Computed values

r²SCAN + spin-orbit coupling gives alpha-BeI$_2$ [Ibam] a valence-band spin splitting of 0.00 meV, a valence-band linear Rashba/Dresselhaus spin-splitting coefficient of 0.00 eV Å, a conduction-electron spin splitting of 0.00 meV and a conduction-band spin-splitting coefficient α of 0.00 eV Å.
r²SCAN + spin-orbit coupling gives C$_8$H$_{10}$N$_2$OS [P$\bar{1}$] a valence-band spin splitting of 0.00 meV, a valence-band linear Rashba/Dresselhaus spin-splitting coefficient of 0.00 eV Å, a conduction-electron spin splitting of 0.00 meV and a conduction-band spin-splitting coefficient α of 0.00 eV Å.
r²SCAN + spin-orbit coupling gives Na3AcS3 [R-3] a valence-band spin splitting of 0.00 meV, a valence-band linear Rashba/Dresselhaus spin-splitting coefficient of 0.00 eV Å, a conduction-electron spin splitting of 0.00 meV and a conduction-band spin-splitting coefficient α of 0.00 eV Å.
r²SCAN + spin-orbit coupling predicts that Cs$_2$CaCdAs$_2$ [P$\bar{4}$m2] has a valence-band spin splitting of 0.00 meV, a conduction-electron spin splitting of 0.00 meV and a conduction-band spin-splitting coefficient α of 0.06 eV Å.
r²SCAN + spin-orbit coupling predicts that NaCd$_2$AlSe$_4$ [I$\bar{4}$2m] has a valence-band spin splitting of 0.00 meV, a valence-band linear Rashba/Dresselhaus spin-splitting coefficient of 0.11 eV Å and a conduction-electron spin splitting of 0.00 meV.
r²SCAN + spin-orbit coupling gives Na$_6$ICl$_5$ [C2/m] a valence-band spin splitting of 0.00 meV, a valence-band linear Rashba/Dresselhaus spin-splitting coefficient of 0.00 eV Å, a conduction-electron spin splitting of 0.00 meV and a conduction-band spin-splitting coefficient α of 0.00 eV Å.
r²SCAN + spin-orbit coupling predicts that RbLi2(BH4)3 [P6222] has a valence-band spin splitting of 0.00 meV and a conduction-electron spin splitting of 0.00 meV.
r²SCAN + spin-orbit coupling gives C$_9$H$_{14}$N$_4$O$_3$ [Pc] a valence-band spin splitting of 0.00 meV and a conduction-electron spin splitting of 0.00 meV.
r²SCAN + spin-orbit coupling gives Tl$_2$HgZrCl$_6$ [R3] a valence-band spin splitting of 11 meV, a conduction-electron spin splitting of 22 meV and a conduction-band spin-splitting coefficient α of 0.19 eV Å.
r²SCAN + spin-orbit coupling gives Rb$_2$KAlAs$_2$ [Ibam] a valence-band spin splitting of 0.00 meV, a valence-band linear Rashba/Dresselhaus spin-splitting coefficient of 0.00 eV Å, a conduction-electron spin splitting of 0.00 meV and a conduction-band spin-splitting coefficient α of 0.00 eV Å.
r²SCAN + spin-orbit coupling gives Fr2ZnFe(CN)6 [Fm-3m] a valence-band spin splitting of 0.00 meV, a valence-band linear Rashba/Dresselhaus spin-splitting coefficient of 0.00 eV Å, a conduction-electron spin splitting of 0.00 meV and a conduction-band spin-splitting coefficient α of 0.00 eV Å.
r²SCAN + spin-orbit coupling predicts that ZnIn2SeS3 [P2/m] has a valence-band spin splitting of 0.00 meV, a valence-band linear Rashba/Dresselhaus spin-splitting coefficient of 0.00 eV Å, a conduction-electron spin splitting of 0.00 meV and a conduction-band spin-splitting coefficient α of 0.00 eV Å.
r²SCAN + spin-orbit coupling predicts that KSb$_2$(PO$_4$)(SO$_4$)$_2$ [P$\bar{1}$] has a valence-band spin splitting of 0.00 meV, a valence-band linear Rashba/Dresselhaus spin-splitting coefficient of 0.00 eV Å, a conduction-electron spin splitting of 0.00 meV and a conduction-band spin-splitting coefficient α of 0.00 eV Å.
r²SCAN + spin-orbit coupling gives C$_{10}$H$_{11}$AuIN$_3$ [P$\bar{1}$] a valence-band spin splitting of 0.00 meV, a valence-band linear Rashba/Dresselhaus spin-splitting coefficient of 0.00 eV Å, a conduction-electron spin splitting of 0.00 meV and a conduction-band spin-splitting coefficient α of 0.00 eV Å.
r²SCAN + spin-orbit coupling gives FrNiPS$_4$ [I4/mcm] a valence-band spin splitting of 0.00 meV, a valence-band linear Rashba/Dresselhaus spin-splitting coefficient of 0.00 eV Å, a conduction-electron spin splitting of 0.00 meV and a conduction-band spin-splitting coefficient α of 0.00 eV Å.
r²SCAN + spin-orbit coupling predicts that CsLiAc$_2$O$_4$ [Cmcm] has a valence-band spin splitting of 0.00 meV, a valence-band linear Rashba/Dresselhaus spin-splitting coefficient of 0.00 eV Å, a conduction-electron spin splitting of 0.00 meV and a conduction-band spin-splitting coefficient α of 0.00 eV Å.
r²SCAN + spin-orbit coupling predicts that CsLiO [Cmce] has a valence-band spin splitting of 0.00 meV, a valence-band linear Rashba/Dresselhaus spin-splitting coefficient of 0.00 eV Å, a conduction-electron spin splitting of 0.00 meV and a conduction-band spin-splitting coefficient α of 0.00 eV Å.
r²SCAN + spin-orbit coupling gives Ba$_8$P$_5$I [I$\bar{4}$] a valence-band spin splitting of 0.00 meV, a valence-band linear Rashba/Dresselhaus spin-splitting coefficient of 0.08 eV Å and a conduction-electron spin splitting of 0.00 meV.
r²SCAN + spin-orbit coupling predicts that RbNaTe [P4/nmm] has a valence-band spin splitting of 0.00 meV, a valence-band linear Rashba/Dresselhaus spin-splitting coefficient of 0.00 eV Å, a conduction-electron spin splitting of 0.00 meV and a conduction-band spin-splitting coefficient α of 0.00 eV Å.
r²SCAN + spin-orbit coupling predicts that C$_{12}$H$_{16}$N$_2$O$_4$S$_2$ [P2$_1$] has a valence-band spin splitting of 7 meV and a conduction-electron spin splitting of 0.00 meV.
r²SCAN + spin-orbit coupling predicts that C$_{12}$H$_{20}$F$_2$GeN$_2$O$_2$ [C2/c] has a valence-band spin splitting of 0.00 meV, a valence-band linear Rashba/Dresselhaus spin-splitting coefficient of 0.00 eV Å, a conduction-electron spin splitting of 0.00 meV and a conduction-band spin-splitting coefficient α of 0.00 eV Å.
r²SCAN + spin-orbit coupling gives NaLi$_3$GeO$_4$ [I4$_1$/a] a valence-band spin splitting of 0.00 meV, a valence-band linear Rashba/Dresselhaus spin-splitting coefficient of 0.00 eV Å, a conduction-electron spin splitting of 0.00 meV and a conduction-band spin-splitting coefficient α of 0.00 eV Å.
r²SCAN + spin-orbit coupling gives Sr$_3$HfTi$_2$O$_9$ [P$\bar{3}$m1] a valence-band spin splitting of 0.00 meV, a valence-band linear Rashba/Dresselhaus spin-splitting coefficient of 0.00 eV Å, a spin-orbit split-off energy of the conduction band of 0.057 eV, a conduction-electron spin splitting of 0.00 meV and a conduction-band spin-splitting coefficient α of 0.00 eV Å.
r²SCAN + spin-orbit coupling predicts that Ca$_3$H$_5$Cl [Cmcm] has a valence-band spin splitting of 0.00 meV, a valence-band linear Rashba/Dresselhaus spin-splitting coefficient of 0.00 eV Å, a conduction-electron spin splitting of 0.00 meV and a conduction-band spin-splitting coefficient α of 0.00 eV Å.